We ran PBE on a nanosheet of CuZnPCl and found that its average distance from each atom to its closest neighbor is 2.310 angstrom, its height difference Δz between the highest and lowest atoms is 3.289 angstrom, its length of lattice vector a is 3.931 angstrom and its average nearest-neighbor distance at the 4-coordinate Cu site is 2.383 angstrom. We ran PBE on LaLuO3 in P3m1 (+6.75% shear strain between [0001] and [1-100]) and found that its average distance from each atom to its closest neighbor is 2.256 angstrom and its first-shell O bond distance (max.) is 3.159 angstrom. We ran PBEsol on YAlSi in #63 (using the YAlGe cell parameters) and found that its average distance from each atom to its closest neighbor is 2.760 angstrom and its average nearest-neighbor distance at the 9-coordinate Si site is 2.850 angstrom. We ran PBEsol on Bi2FeAlO6 in #146 ([0001]–[11-20] shear strain: +2.25%) and found that its average distance from each atom to its closest neighbor is 1.992 angstrom, its shortest Bi–neighbor distance in the first coordination shell is 2.294 angstrom and its first-shell Bi bond distance (max.) is 2.493 angstrom. We ran PBEsol on wurtzite CdS in P63mc (+2.4% biaxial strain in the (0001) plane, other dimensions held) and found that its average distance from each atom to its closest neighbor is 2.564 angstrom, its shortest Cd–neighbor distance in the first coordination shell is 2.564 angstrom and its first-shell Cd bond distance (max.) is 2.568 angstrom. We ran PBEsol on lutetium pyrosilicate (Lu2Si2O7) in #12 (uniaxial strain ∥ [100]: +2.4%, transverse dimensions constant) and found that its average distance from each atom to its closest neighbor is 1.748 angstrom, its shortest O–neighbor distance in the first coordination shell is 1.641 angstrom and its first-shell O bond distance (max.) is 1.650 angstrom. We ran PBEsol on ordered PtGe0.5Si0.5 in #31 ([001]–[100] shear strain: +2.4%) and found that its average distance from each atom to its closest neighbor is 2.461 angstrom, its shortest Pt–neighbor distance in the first coordination shell is 2.424 angstrom and its first-shell Pt bond distance (max.) is 3.054 angstrom. We ran PBEsol on Zr3Si3N8 in #174 (using the Ge3Si3N8 cell parameters) and found that its average distance from each atom to its closest neighbor is 1.777 angstrom and its average nearest-neighbor distance at the 4-coordinate Zr site is 2.024 angstrom. When clinopyroxene MgGeO3 in C2/c is calculated with PBEsol (remark: doubtful), the average distance from each atom to its closest neighbor is 1.805 angstrom and the shortest Ge–neighbor distance in the first coordination shell is 1.714 angstrom. When Pt2Pd3RuSi3 in Pm (-2.25% uniaxial strain along [100], other dimensions held) is calculated with r2SCAN, the average distance from each atom to its closest neighbor is 2.391 angstrom, the shortest Si–neighbor distance in the first coordination shell is 2.328 angstrom and the first-shell Si bond distance (max.) is 2.595 angstrom. We ran PBEsol on barium stannate (BaSnO3) in #74 (using the SrSnO3 cell parameters) and found that its average distance from each atom to its closest neighbor is 2.187 angstrom and its average nearest-neighbor distance at the 5-coordinate Ba site is 2.841 angstrom. We ran PBE on a nanosheet of VSSe (under an in-plane biaxial strain of -0.5%) and found that its average distance from each atom to its closest neighbor is 2.410 angstrom, its height difference Δz between the highest and lowest atoms is 3.102 angstrom, its shortest V–neighbor distance in the first coordination shell is 2.361 angstrom and its first-shell V bond distance (max.) is 2.509 angstrom. We ran PBEsol on β-tridymite silica in #194 (uniaxial strain ∥ [1-100]: -3%, transverse dimensions constant) and found that its average distance from each atom to its closest neighbor is 1.591 angstrom, its shortest Si–neighbor distance in the first coordination shell is 1.587 angstrom and its first-shell Si bond distance (max.) is 1.597 angstrom. We ran PBEsol on ordered LiTa0.5Nb0.5O3 in #148 (uniaxial strain ∥ [1-100]: +2%, transverse dimensions constant) and found that its average distance from each atom to its closest neighbor is 1.991 angstrom, its shortest Ta–neighbor distance in the first coordination shell is 1.984 angstrom and its first-shell Ta bond distance (max.) is 1.996 angstrom. We ran PBE on MoN in P63/mmc (+1.5% shear strain between [11-20] and [1-100]) and found that its average distance from each atom to its closest neighbor is 2.161 angstrom, its shortest N–neighbor distance in the first coordination shell is 2.144 angstrom and its first-shell N bond distance (max.) is 2.218 angstrom. When SnPbO3 in #38 ((001) in-plane biaxial strain of -3.6%, no out-of-plane cell relaxation) is calculated with LDA, the average distance from each atom to its closest neighbor is 2.049 angstrom, the shortest O–neighbor distance in the first coordination shell is 1.955 angstrom and the first-shell O bond distance (max.) is 2.038 angstrom.